{"formula": "the reaction SiClI3* → SiClI2* + I* on Si-terminated NbSi2(10-12)", "xc": "harmonic transition-state theory on RPBE//rev-vdW-DF2", "remark": "the surface itself rearranges; the reactant is unbound in this method, so this means little", "lg(k_fwd/s⁻¹) at 200 °C": 11.0, "lg(k_fwd/s⁻¹) at 300 °C": 11.3, "lg(k_fwd/s⁻¹) at 400 °C": 11.5}